Computed values

r2SCAN meta-GGA predicts that PtRhNi2Ge2 [P4mm] has a states at the Fermi level of 0.40 per eV per atom. r2SCAN meta-GGA gives ZnAu6Hf [C2/m] an absorption of a small sphere in water (400 to 700 nm) of 15 μm²/μm³ and an absorption of a small sphere in water (700 to 1350 nm) of 3.9 μm²/μm³. r2SCAN meta-GGA gives Mg3Pd12Au [P4/mmm] a plasma frequency of 4.93 eV, a rms Fermi velocity of 3.82 ×10⁵ m/s, a resistivity times mean free path of 9.65 ×10⁻¹⁶ Ω m², a lowest plasma frequency of 4.73 eV, a highest plasma frequency of 5.03 eV and a resistivity times mean free path along best axis of 9.35 ×10⁻¹⁶ Ω m². r2SCAN meta-GGA predicts that CuLu2CsS4 [Cmcm] has a volume of 23.3 Å³/atom. r²SCAN+rVV10 gives TlCu2BrCl2 [P21/m] an energy above hull of 26 meV/atom, a cohesive energy of 3.18 eV/atom, a density of 5.77 g/cm³ and a formation energy with spin-orbit coupling of -0.690 eV/atom. r2SCAN meta-GGA predicts that SnPd2BaSb [P21/m] has an electrons per atom (filled shells, Ba 5p) of 6.0, a band centre from the Fermi level (filled shells, Ba 5p) of -13.37 eV, an electrons per atom (filled shells, Pd 4d) of 9.4, a band centre from the Fermi level (filled shells, Pd 4d) of -3.11 eV, an electrons per atom (filled shells, Sn 5s) of 1.5 and a band centre from the Fermi level (filled shells, Sn 5s) of -7.28 eV. r2SCAN meta-GGA predicts that Au3CuLa2Si4 [P-4m2] has a mean Bader basin volume (La) of 21.2 Å³, a mean Bader basin volume (Cu) of 15.0 Å³, a mean Bader basin volume (Au) of 23.7 Å³ and a mean Bader basin volume (Si) of 15.7 Å³. r²SCAN+U predicts that BaCr(BO3)2 [P-1] has a volume of 11.8 Å³/atom.